With rVV10, we obtain for C2H12Tl2N2 (#14) (remark: doubtful) a mean electron mass of 1.10 electron masses.

Calculations on cesium beryllium arsenide (CsBe4As3) (#123) with mTASK yield a mean electron mass of 0.36 electron masses.

Calculations on magnesium mercury zinc sulfide (Mg2HgZn2S5) (#119) (cell parameters taken from Mg2HgZn2Se5) with r2SCAN meta-GGA yield a mean electron mass of 0.21 electron masses.

With TASK, we obtain for ordered Zr0.5Ti0.5O2 (#113) (remark: doubtful) a mean electron mass of 3.74 electron masses.

With r2SCAN+D3(BJ), we obtain for Ga2Te2ClBr (Cm) a mean electron mass of 0.34 electron masses.

As measured, unstrained WO3 (P21/c) has an electron mass of 0.9 m_e (298 K, approximate value). With GGA-PBEsol, we obtain for tungsten oxide (WO3) (#60) (+2.4% strain applied along the [001] axis) (remark: doubtful) a mean electron mass of 0.37 electron masses.

With r2SCAN meta-GGA, we obtain for Bi2YS4Cl (C2/m) (on the lattice of Bi2InS4Cl) a mean electron mass of 0.30 electron masses.

Calculations on W2MoSe4Te2 (#156) (biaxial ε∥ = +1.5%, (0001) plane) with rev-vdW-DF2 yield a mean electron mass of 0.46 electron masses.

Calculations on strontium tungsten sulfide (SrW2S6) (#12) with r2SCAN meta-GGA yield a mean electron mass of 0.59 electron masses.

With GGA-PBEsol, we obtain for Al2Ga3N3As2 (#5) (biaxial ε∥ = +3%, (001) plane) a mean electron mass of 0.10 electron masses.

With HSE06+D3(BJ), we obtain for C18H10Te2 (#14) a mean electron mass of 5.53 electron masses.

Calculations on Cs2Sr2AsSb (P4mm) with PBEsol+D3(BJ)+U+SOC yield a mean electron mass of 0.21 electron masses.

Calculations on thallium tin chloride (Tl2SnCl6) (#225) (biaxial ε∥ = -1.5%, (001) plane) with DFT-LDA yield a mean electron mass of 0.34 electron masses.

With rev-vdW-DF2, we obtain for BiSbSe4 (#2) a mean electron mass of 0.15 electron masses.

With GGA-PBEsol, we obtain for AgFeClBr3 (P1) (remark: doubtful) a mean electron mass of 4.69 electron masses.

With GGA-PBEsol, we obtain for magnesium cadmium mercury sulfide (MgCd2HgS4) (#121) (+1.6% strain along [100], no Poisson relaxation) a mean electron mass of 0.14 electron masses.

With DFT-LDA, we obtain for AlGa3S4Br4 (Cm) (on the lattice of AlGa3S4I4) a mean electron mass of 0.36 electron masses.

Calculations on AuAlSe2 (R-3m) with r2SCAN+SOC (remark: doubtful) yield a mean electron mass of 0.31 electron masses.

With TASK, we obtain for BaAl2ZrO6 (P4/mmm) a mean electron mass of 0.73 electron masses.

Calculations on Ba2SeH2 (#139) (+0.8% strain applied along the [100] axis) with WC yield a mean electron mass of 0.43 electron masses.

Calculations on C9H9ClO3 (P21) (at 1 GPa) with r2SCAN meta-GGA (remark: doubtful) yield a mean electron mass of 5.80 electron masses.

Calculations on Cd4GeSiO8 (P2/m) (on the lattice of Cd4SnSiO8) with SOGGA11 yield a mean electron mass of 0.19 electron masses.

With HSE06 hybrid DFT, we obtain for hexagonal La2O3 (+3% [1-100]/[0001] shear strain) a mean electron mass of 1.02 electron masses.

Calculations on C6H6N2O2Te (#2) (P = 1 GPa) with r2SCAN+D4+SOC yield a mean electron mass of 2.10 electron masses.

With r2SCAN meta-GGA, we obtain for Sr10N4SeS3 (#1) (biaxial ε∥ = -3%, (010) plane) a mean electron mass of 0.32 electron masses.

With mBEEF, we obtain for Te2SeSO8 (Cm) (-0.8% uniaxial strain along [100]) a mean electron mass of 0.60 electron masses.

With HSE06 hybrid DFT, we obtain for strontium scandium gold oxide (Sr2ScAuO6) (#225) (P = 9 GPa) (remark: doubtful) a mean electron mass of 0.51 electron masses.

Calculations on C6Cl2N4S2 (#14) (P = 6 GPa) with rVV10 yield a mean electron mass of 1.21 electron masses.

With r2SCAN meta-GGA, we obtain for Cd6SSe2Te3 (Pm) a mean electron mass of 0.10 electron masses.

With GFN1-xTB (tight binding), we obtain for W4S2Se5Te (P3m1) (remark: doubtful) a mean electron mass of 0.56 electron masses.

With rVV10, we obtain for CH7N7O4 (#7) (remark: doubtful: the cell isn't fully relaxed) a mean electron mass of 5.91 electron masses.

With GGA-PBEsol, we obtain for AuAlSTe (#24) (remark: doubtful: the gap is so narrow that the bands may be inverted) a mean electron mass of 0.07 electron masses.